Calculated properties

monoclinic Mo3Ni2 [No. 12]
functional: r2SCAN meta-GGA
volume: 13.5 Å³/atom